Simulation summary

crystal; space group; functional; remark; result
orthorhombic Al2Sr3Si2; Immm, #71; DFT (PBE); -; calculated energy gap 0.0 eV
orthorhombic Co4MnP; Pmn21, #31; r2SCAN meta-GGA; -; magnetic moment 1.7 μ_B/atom
triclinic Tl2Mn(H2P2O7)2·2H2O; P-1, #2; r2SCAN+U; -; "calculated density 3.72 g/cm³; formation energy with respect to competing phases 0 meV/atom"
monoclinic IrOsTb6; P21/m, #11; DFT (PBEsol); 4f moments left out; magnetic moment 0.0 μ_B/atom
cubic Mn4MgY; F-43m, #216; r2SCAN meta-GGA; -; "calculated density 4.94 g/cm³; crystal binding energy relative to isolated atoms 3.15 eV atom⁻¹; N(EF) 0.60 per eV per atom"
orthorhombic PdK2ClF3; Amm2, #38; derived from G0W0@HSE06; -; band gap increase from HSE06 to G0W0 2.13 eV
MnCo2Te; Fm-3m; r2SCAN meta-GGA; -; "site magnetic moment (max.) 3.79 μ_B; saturation magnetization 1.43 T; Fermi-level spin polarization magnitude 40 %; energy advantage of parallel spin alignment over the best alternative arrangement 192 meV per magnetic atom"
trigonal GaMgSe2Br; P-3m1, #164; HSE06 hybrid DFT; -; calculated minimum direct band gap 1.66 eV